DFT results

Q: What does RPBE//rev-vdW-DF2 give for the Langmuir–Hinshelwood step Al(CH$_{3}$)$_{3}$Cl* + MoO$_{2}$Cl* → Al(CH$_{3}$)$_{2}$Cl* + MoO$_{2}$(CH$_{3}$)Cl* on Mo(111) (remark: close to its periodic image, so may depend on the cell's size; the barrier may be far too high, as the path may not begin at the reactant's lowest pose; only an estimate, as no saddle converged; further bonds break past the saddle)?
A: The activation energy E$_{a}$ (reference: reactants adsorbed separately) is 1.07 eV.